DFT results

## electron-attachment-induced fragmentation of vapor-phase RuBr2(CO)3 into RuBr(CO)3⁻ and neutral Br
ωB97M-V//ωB97X-D3(BJ) results
remark: not checked against measurements
thermochemical threshold at 0 K: -0.27 eV

## gaseous MgCl(OiPr), name: chloro(isopropoxo)magnesium
binary-encounter-Bethe (BEB) theory on Hartree-Fock orbitals with an ωB97M-V threshold results
remark: not checked against measurements
electron-impact ionisation rate coefficient for Maxwellian electrons at kT = 2 eV: 3.6e-16 m³/s
electron-impact ionisation rate coefficient for Maxwellian electrons at kT = 3 eV: 3e-15 m³/s
electron-impact ionisation rate coefficient for Maxwellian electrons at kT = 5 eV: 2e-14 m³/s
electron-impact ionisation rate coefficient for Maxwellian electrons at kT = 10 eV: 1.1e-13 m³/s

## wurtzite-structure AlN with 16.7% of its cation sites occupied by Gd, no applied stress, one SQS realization with cell contents Al40Gd8N48
r2SCAN meta-GGA results
static dielectric constant perpendicular to c at fixed strain: 9.43
ε_33^S (static): 11.47

## Si, fluorine–carbon defect pair (F_i–C_Si), charge +1, atom: F with 2 Si at 1.74 to 1.79 Å, part of the defect
r2SCAN ΔSCF results
remark: such values missed their lab check, which had only other elements; one k-point can split like atoms by about 0.3 eV
F 1s XPS chemical shift vs. interstitial F (q = +1): 0.03 eV
initial-state term of ΔE_B(F 1s) (reference: interstitial F, defect charge +1): 0.07 eV
final-state component of the F 1s CLS (vs. F_i with q = +1): -0.04 eV

## bimolecular gas-phase addition step SiH4 + MoOCl3 → MoH(SiH3O)Cl3
ωB97M-V//ωB97X-D3(BJ) results
remark: not checked against measurements
Δ_rH(298 K): -34.7 kJ mol⁻¹
molar Gibbs energy change on reaction at 100 °C and a pressure of 1 bar: 14.7 kJ mol⁻¹
molar Gibbs energy change on reaction at 200 °C and a pressure of 1 bar: 28.7 kJ mol⁻¹
molar Gibbs energy change on reaction at 300 °C and a pressure of 1 bar: 42.6 kJ mol⁻¹
molar Gibbs energy change on reaction at 400 °C and a pressure of 1 bar: 56.5 kJ mol⁻¹

## amorphous In-Ga-Zn-O (In:Ga:Zn = 1:1:2), O atom (neighbours Ga at 1.87 Å (which has 3 O), Zn at 1.97 Å (4 O), In at 2.16 Å (5 O), Zn at 2.32 Å (5 O); 3.04 Å from the defect) at an O vacancy (charge +1; the missing O was bonded to 2 Ga and 1 Zn; nearest metals Ga at 1.6 Å, Ga at 2.0 Å, Zn at 2.3 Å, Zn at 3.5 Å and Ga at 3.6 Å)
HSE06 on r2SCAN geometries results
remark: not checked against measurements; a learned potential made the glass; this form is never the stable one in HSE06
isotropic hyperfine interaction constant of the ¹⁷O nucleus: -40.0 MHz
¹⁷O hyperfine tensor eigenvalue closest to zero: -26.6 MHz
intermediate-magnitude principal value of the ¹⁷O hyperfine tensor: -26.8 MHz
¹⁷O HFC tensor principal value of greatest magnitude: -66.6 MHz

## WCl6 on clean Ir(111), molecular adsorbate, areal density 0.98 nm⁻²
r2SCAN+rVV10 results
remark: at best metastable, as a reacted form is lower in r2SCAN+rVV10
Q_Bader(adsorbate), net: -0.56 e
ΔΦ: 0.30 eV

## gaseous BF2(NH3), name: amminedifluoroboron
PBE0-D3(BJ)//ωB97X-D3(BJ) results
remark: not checked against measurements; a structure keeps a stray imaginary mode
AIE: 5.45 eV

## Pca2₁ Hf0.5Zr0.5O2, epitaxially strained to the (111) plane of the polar phase at +2% biaxial strain, in its own lowest-energy orientation, single Hf16Zr16O64 SQS
r2SCAN+rVV10 results
remark: not checked against measurements
min(a_pc, b_pc, c_pc): 5.082 angstrom
intermediate edge length of the pseudocubic cell: 5.096 angstrom
maximum pseudocubic lattice parameter: 5.299 angstrom

## conversion of Si(OH)(NH2)2(N(SiH3)2) and H2O into Si(OH)2(NH2)2 and SiH3(NHSiH3) in water, non-ionized species at 1 mol·L⁻¹ in pure water, solvent not modeled explicitly
ωB97M-V/SMD//B3LYP-D4 results
remark: checked against only a few measurements
ΔG_rxn at 25 °C: -39.5 kJ mol⁻¹
ΔE_elec of reaction: -18.7 kJ mol⁻¹

## exchange reaction IrF6(g) + Al(CH3)2Cl(g) → IrClF5(g) + Al(CH3)2F(g)
PBE0-D3(BJ)//ωB97X-D3(BJ) results
remark: not checked against measurements; strong spin-orbit coupling is left out
Δ_rH(298 K): -57.4 kJ mol⁻¹

## α-cristobalite SiO2(101) with 4.9 single silanols per nm², reaction O-Hf(NEtMe)3* + HCOOH → O-Hf(NEtMe)2(O2CH)* + HNEtMe (co-reactant's ligand exchange; following O-H* + Hf(NEtMe)4 → O-Hf(NEtMe)3* + HNEtMe; the grafted Hf is bonded to one O and one OH of the surface), 1.63 nm² cell
RPBE//r2SCAN+rVV10 results
remark: r2SCAN+rVV10 missed its lab check on barriers; a higher saddle may lie on the way; a lower path may exist; includes a rearrangement after desorption; the saddle may be that of another motion
ΔE‡_overall, largest rise from any state to a subsequent one, desorption step included: 0.40 eV

## wet chemical oxidation of the Ge-Si bond in SiGe (cluster model GeF3-SiH3) by HO2⁻ in water, stepwise oxidative pathway, 1 M etchant, 3 added explicit waters
ωB97M-V/C-PCM//B3LYP-D4 results
remark: this method missed its lab check; ωB97M-V's barriers for Ge and SiGe are far above those from measured etch rates
Gibbs free energy barrier at 25 °C (largest rise from the reactants or any preceding minimum): 73.0 kJ mol⁻¹
common logarithm of the transition-state theory (TST) rate per bond per second in 1 molar etchant at 25 °C: 0.0

## single Rh adatom at a B-type step on Rh(111) with 50% In in the edge row, at every other site
RPBE results
remark: the same calculation in r2SCAN+rVV10 missed its lab check on metal adatoms; the adatom is metastable, as it's lower once it enters or rearranges the surface; the added element's arrangement is assumed
adsorption energy at the base of the step, with respect to an isolated atom (negative means binding): -4.359 eV

## TaO(OH)3(H2O)2(aq) + H⁺ + H2PO2⁻ = Ta(H2PO2)(OH)4(H2O)(aq) + H2O, ligand, in any protonation state: hypophosphite
PBE0-D3(BJ)/SMD//B3LYP-D4 with 12 explicit outer waters results
remark: not checked against measurements, and ωB97M-V/SMD's mean absolute error on binding constants is 1.8 log units
common logarithm of the reaction equilibrium constant at 25 °C: 6.0

## electron-attachment-induced fragmentation of vapor-phase WO2Cl2 into WOCl2⁻ and neutral O
r2SCAN-D4//ωB97X-D3(BJ) results
remark: not checked against measurements
thermochemical threshold at 0 K: 5.51 eV

## ZnO, yttrium substitutional on zinc, lowest-energy configuration for each charge state
HSE06 hybrid DFT results
remark: not checked against measurements
ΔE^f (q = +1, E_F = E_v, hydrostatic, ΔV/V_0 = -1.5%): 153 meV
ΔE^f (q = +1, E_F = E_v, hydrostatic, ΔV/V_0 = +1.5%): -148 meV
ΔE_form (-2% biaxial strain, (001) plane, q = +1, E_F at VBM): 304 meV
ΔE_form (+2% biaxial strain, (001) plane, q = +1, E_F at VBM): -353 meV
ΔE_f (q = +1, E_F = E_VBM) at -1% strain under uniaxial stress along [100]: 62 meV
ΔE_f (q = +1, E_F = E_VBM) at +1% strain under uniaxial stress along [100]: -32 meV

## bare (0001)-oriented Ru, band of the in-plane vibration of H bonded to three Ru (2 modes per cell) at the reacting site before the step Cl* + H* → HCl (earlier: HCl dissociates at a bond to H), cell area 1.0 nm²
rev-vdW-DF2 results
remark: not checked against measurements
infrared intensity per cell for polarization perpendicular to the surface: 0.1 km/mol

## gas-phase dissociation NiCl2(py)⁻ → NiCl(py) + Cl⁻, py: pyridine
ωB97M-V//ωB97X-D3(BJ) results
remark: not checked against measurements; an electronic state is unsure
reaction energy for dissociation at 0 K: 1.68 eV

## zinc-blende SiC, beryllium substitutional on silicon, lowest-energy configuration for each charge state
DD-r2SCAN results
remark: not checked against measurements
(−/2−) level relative to the valence band maximum: 1.42 eV
pressure coefficient of the (-1/-2) transition level relative to the valence band maximum: -3 meV/GPa
linear pressure coefficient of E_CBM − ε(-1/-2): 1 meV/GPa
lab value: SiC (phase not stated): defect level above the valence band 0.42 eV (for Be, Hall mobility, acceptor, one of two levels of double acceptor, simplified analysis, Hall measurements)

## amorphous In-Ga-Zn-O (In:Ga:Zn = 1:3:2), O atom (of a hydroxyl; neighbours Ga at 1.88 Å (which has 4 O), In at 2.14 Å (5 O); H at 1.007 Å; 1.01 Å from the defect) at interstitial H (charge +1; as a hydroxyl; nearest metals Ga at 2.4 Å, In at 2.7 Å, In at 2.7 Å, Ga at 3.0 Å and Zn at 3.3 Å)
HSE06 ΔSCF on r2SCAN geometries results
remark: a learned potential made the glass; without the cell's charged background, about 0.2 eV higher per unit of positive charge
ΔE_B(O 1s) with respect to the pristine-film O average: 1.25 eV

## zinc-blende GeSi (space group No. 216), beryllium substitutional on germanium
r2SCAN with HSE06 band edges results
remark: a further charge may be stable
most positive thermodynamically stable charge state: 0.00 e
minimum stable charge state: -2 e

## amorphous-phase HfO2, θ(F) = 6.7 nm⁻², reaction Hf(OCH3)3* + F* + CH3OH(g) → Hf(OCH3)4* + HF(g) at a top Hf atom (originally bonded to 5 F and 1 O), 1.19 nm² surface cell
RPBE//r2SCAN+rVV10 results
remark: not checked against measurements; one patch of a glass that a learned potential made; the surface is metastable, as it has a lower form
reaction energy of the ligand's uptake: 0.62 eV

## SiMe3(NMe2) adsorbed on bare β-Si3N4(0001), coverage 0.67 per nm², reacted: split into SiC4H11N (on N and Si), H (on N) and CH3 (on Si), 1 Si-C and 1 C-H bonds opened
RPBE-D3//r2SCAN+rVV10 results
remark: not checked against measurements; the surface is metastable, as it has a lower form; other products may be lower
reactive adsorption energy from the gas (negative if exothermic): -4.68 eV

## the aqueous equilibrium C6H20N4²⁺ ⇌ C6H19N4⁺ + H⁺, ligand, in any protonation state: triethylenetetramine
ωB97M-V/SMD//B3LYP-D4 with no outer waters and a literature proton hydration energy results
remark: this method missed its lab check; the method's mean absolute error on like measurements is 3.0 log units
acid dissociation exponent at 25 °C: 6.5
standard Gibbs free energy change for the reaction at 25 °C: 37.0 kJ mol⁻¹

## bare W(110), reaction [C4H7O]* + Ru(tmm)(CO)3 → [C4H7O]Ru(tmm)(CO)2* + CO (Ru(tmm)(CO)3 = tricarbonyl(trimethylenemethane)ruthenium) at a full inhibitor layer of butanal (bound by butanal → C4H7O* + ½ H2; 4.0 per nm²), 1.48 nm² cell, gas at 10 Pa
transition-state theory on optB88-vdW//r2SCAN+rVV10 results
remark: not checked against measurements; from a constrained structure, not a true saddle; the final products' energy is unknown; with estimated vibrations
log₁₀ of the net reaction rate per surface site (s⁻¹) at 150 °C, side reactions ignored: -32.5
log₁₀ of the net reaction rate per surface site (s⁻¹) at 250 °C, side reactions ignored: -27.0
log₁₀ of the net reaction rate per surface site (s⁻¹) at 350 °C, side reactions ignored: -23.1

## reaction SiBr* → Br* + Si* on Si-terminated C49-TiSi2(021) (axes a < c < b)
harmonic transition-state theory on optB88-vdW//rev-vdW-DF2 results
remark: the same calculation in rev-vdW-DF2 missed its lab check on barriers
200 °C forward rate constant, log10(k/s⁻¹): 6.3
300 °C forward rate constant, log10(k/s⁻¹): 7.3
400 °C forward rate constant, log10(k/s⁻¹): 8.1
common logarithm of the rate constant of the back reaction in s⁻¹ per site, at 300 °C and unit coverages: 4.9

## unsupported 6-cation-layer HfO2 (101) slab cleaved from the tetragonal P42/nmc phase, indices referred to a 3.6 × 3.6 × 5.2 Å cell, clean surfaces, 2 Lu substituting for Hf and 1 O vacancy per 45 Å² surface cell, dopants in the top cation layer
r2SCAN+rVV10 results
remark: not checked against measurements; the doped film is only metastable; the k-mesh can miss a band edge; 4f levels left out
ionization energy (IE) on the side nearer the dopant atoms: 7.02 eV
E_vac − E_VBM at the far surface: 6.94 eV
electron affinity (EA) at the face closest to the dopants: 2.65 eV
E_vac − E_CBM at the far surface: 2.58 eV
calculated bandgap energy (counting any surface states): 4.4 eV

## δ-Ni2Si, (010) surface orientation, [100] transport direction, no grain boundaries, purely diffuse surface scattering
r2SCAN + a Boltzmann size-effect model results
remark: not checked against measurements; its bulk resistivity comes from a calculation that missed its lab check
295 K resistivity of a square nanowire, 5 nm × 5 nm cross-section: 34.9 μΩ-cm
295 K resistivity of a square nanowire, 10 nm × 10 nm cross-section: 26.3 μΩ-cm
295 K resistivity of a square nanowire, 20 nm × 20 nm cross-section: 21.7 μΩ-cm

## low-density amorphous structure of InGaZnO4 at 5.24 grams per cubic centimetre, O atom (bonded to 1 Ga and 2 Zn at 1.82 to 1.94 Å), sample 7, generated by quenching, no defect introduced
r2SCAN meta-GGA results
remark: such values missed their lab check; a learned potential made the glass
¹⁷O quadrupolar coupling constant C_Q: 4.37 MHz
asymmetry parameter η of the electric field gradient tensor: 0.66

## interstitial H in non-crystalline In-Ga oxide of metal ratio In:Ga = 2:1, average over sites
r2SCAN meta-GGA results
remark: a learned potential made the glass; not checked against measurements
lowest single-hop barrier, charge +1, proton hopping to another O: 0.70 eV

## wurtzite AlN with Mg on 25% of the cation sites and Ta on 12.5% of the cation sites, (0001) film at 0% biaxial strain, one quasi-random Al30Mg12Ta6N48 cell, uniform polarization reversal through the layered hexagonal structure
DFT-LDA results
remark: not checked against measurements
polarisation switching barrier: 189.9 meV per formula unit
reaction energy of polarization switching, E_final − E_initial, without dopant rearrangement: -0.6 meV per formula unit
P_s = ΔP/2 along the c axis: 122.1 μC cm⁻²